Calculated properties

cerium gallate (001) (Pnma), film 5.4 angstroms in thickness by GGA-PBEsol → work function 2.45 eV
PdAu$_{2}$Sn$_{2}$ (001) (C2/c), film 6.6 angstroms in thickness by r²SCAN → work function 4.30 eV
Sc$_{6}$CN$_{2}$, (100) film, thickness: approx. 14 Å, indexing: ordered cell by LDA → work function 2.97 eV
LaNbPO (100) (P4/nmm), film 8.0 angstroms in thickness by MS0 → work function 3.41 eV
Ca$_{2}$Pd$_{2}$Bi (100) (C2/c), film 14.6 angstroms in thickness by r2SCAN+SOC → work function 2.89 eV
α-iron (110), film 5.9 angstroms in thickness by GGA-PBEsol → work function 5.03 eV [expt.: work function 5 eV (single crystal, (110) face)]
CaScCu2Ge2 (P-3m1), (11-20) surface, 6.3 Å film by HSE → work function 4.24 eV
La$_{2}$AuGe, (110) film, thickness: approx. 10 Å, indexing: ordered cell by vdW-DF-cx → work function 2.33 eV
Hf2AlB6, (10-10) film, about 9 Å thick ({11-20} on the underlying hexagonal axes) by r²SCAN → work function 4.29 eV
Ag$_{3}$SF$_{2}$ (010) (Immm), film 9.8 angstroms in thickness by HSE → work function 5.61 eV
LaYPdCu (110) (F-43m), film 7.5 angstroms in thickness by r2SCAN+SOC → work function 2.97 eV
TiV$_{2}$, (110) film, film thickness ~9 Å by r²SCAN → work function 4.72 eV
Ag$_{4}$Al$_{3}$, (100) film, roughly 11 Å in thickness, a {211} face of the cubic parent, outermost silver substituted with lithium by HSE12s → work function 2.87 eV
half-Heusler HfRhAs (110), film 10.6 angstroms in thickness by LDA → work function 4.35 eV
BaZrIr (100) (P4/nmm), film 7.0 angstroms in thickness by optB88-vdW → work function 3.00 eV
Ba2TiMnSe6 (P-3m1), (10-10) surface, 6.0 Å film by r²SCAN (remark: not the ground state) → work function 4.09 eV
YZrP$_{2}$ (10-10) (R-3m), film 11.0 angstroms in thickness by HSE → work function 3.87 eV
BaMg$_{2}$PtAu (100) (I4mm), film 6.6 angstroms in thickness by HSE (remark: doubtful) → work function 3.27 eV
Mg$_{4}$Pt$_{3}$ (0001) (R-3m), film 14.1 angstroms in thickness by r²SCAN → work function 3.29 eV
WMo$_{2}$Cr (110) (P4/mmm), film 4.3 angstroms in thickness by MS-PBEl → work function 4.43 eV
BaMgAu$_{2}$Zn, (100) film, ~9 Å thick, outermost Au replaced by Cd by GGA-PBEsol → work function 3.18 eV
Mg3YZn3 (P63/m), (0001) surface, 11.4 Å film by LDA → work function 3.92 eV
Nb$_{6}$Mo (100) (C2/m), film 15.3 angstroms in thickness by GGA-PBEsol → work function 3.99 eV
Ba$_{4}$LaO$_{5}$ (100) (I4), film 8.5 angstroms in thickness by HSEsol → work function 2.42 eV